compound & space group & theory & result \\
\hline
triclinic BaCuCo2F8 & P-1 & r2SCAN+U shifted to the HSE06 gap & refractive index at 589 nm (at 32° from a) 1.48; refractive index at 589 nm (at 43° from b) 1.55; refractive index at 589 nm (at 27° from c) 1.56 \\
tetragonal YBiV2O8 & I-4m2 & r2SCAN shifted to the HSE06 gap & refractive index at 589 nm (across c) 2.16; refractive index at 589 nm (along c) 2.38 \\